DFT results

double perovskite Sr₂YbSbO₆ / HSE06 / calculated band gap 5.02 eV